DFT results

Al2 As3 Ga4 P3 [P-4m2], In$_{Ga}$ (site 1 of 2), 1 in 16 / r2SCAN / substitutional energy 0.38 eV
2H-niobium(IV) selenide, N$_{Se}$, 1 in 16 / MACE-MPA-0 (machine-learned potential) (remark: doubtful: it includes the strain energy of another functional's geometry) / substitutional energy 1.12 eV
In2Ga2P3As [Pm], Pb substituting for In (site 1 of 4), 1 in 8 / HSE06 (remark: doubtful: it includes the strain energy of another functional's geometry) / substitutional energy 1.86 eV
rhombohedral cadmium metastannate, Ge$_{O}$, 1 in 24 / SevenNet-l3i5 (machine-learned potential) / substitutional energy 5.49 eV
Be1 La3 Lu1 S7 [P6$_3$], P$_{S}$ (site 1 of 3), 1 in 14 / HSE06 (remark: doubtful: it includes the strain energy of another functional's geometry) / substitutional energy 3.47 eV
ZrPd2Cu [Pmmn], Ta substituting for Zr, 1 in 8 / MACE-MPA-0 (machine-learned potential) / substitutional energy 1.08 eV
Nb3Ni [Pm-3n], Co substituting for Ni, 1 in 8 / PBEsol / substitutional energy 0.04 eV
D022 TaAl3 [I4/mmm], Pd substituting for Ta, 1 in 9 / PBEsol / substitutional energy 0.15 eV
Ca8Bi5S [I-4], In substituting for Bi (site 1 of 2), 1 in 10 / PBEsol / substitutional energy 1.48 eV
B2 Rh5 Sc2 Si1 [P4/mbm], Sb$_{Si}$, 1 in 4 / AM05 (remark: doubtful: it includes the strain energy of another functional's geometry) / substitutional energy 1.44 eV
L12 Pt$_3$Ag, Nb$_{Pt}$, 1 in 24 / r2SCAN / substitutional energy -2.11 eV
KNaNb$_2$O$_6$ (NKN) [Pm], Cl$_{O}$ (site 1 of 6), 1 in 24 / SevenNet-0 (machine-learned potential) / substitutional energy 1.65 eV
As2 Ga6 P3 Sb1 [Cm], Ge$_{As}$ (site 2 of 2), 1 in 6 / LDA (remark: doubtful: it includes the strain energy of another functional's geometry) / substitutional energy 0.90 eV
chalcopyrite copper indium ditelluride, Cd$_{In}$, 1 in 8 / PET-OMat-S (machine-learned potential) / substitutional energy 0.01 eV
Ti3Cu [Pm-3m], V substituting for Ti, 1 in 24 / PBEsol / substitutional energy 0.13 eV
Ga1 In1 La2 [P4/mmm], Sn$_{Ga}$, 1 in 8 / optPBE-vdW / substitutional energy -0.21 eV
PbHfO$_3$ (lead hafnium oxide) [P-1], N$_{O}$ (next to 3 Hf), 1 in 18 / PBEsol (remark: doubtful: it relaxed to a cell whose proportions differ from the given one's by over 8%) / substitutional energy 4.81 eV
fct CoPt, Zr$_{Co}$, 1 in 16 / r2SCAN / substitutional energy -2.36 eV
Cu3 Nb1 Se1 Te3 [R3m], Br$_{Se}$, 1 in 4 / r2SCAN+D3(BJ) / substitutional energy 1.17 eV
Al3 In1 P2 Sb2 [Cmm2], Se$_{Sb}$, 1 in 8 / PBEsol / substitutional energy -0.52 eV
Mg1 Rh5 Zn4 [P4/mmm], Al$_{Zn}$ (site 2 of 2), 1 in 16 / PBEsol / substitutional energy -1.72 eV
δ-hafnium(III) nitride, Sb$_{Hf}$, 1 in 27 / MACE-MPA-0 (machine-learned potential) / substitutional energy 7.40 eV
Al2 Ni6 Y3 [Im-3m], Zn$_{Al}$, 1 in 8 / GAM / substitutional energy 0.59 eV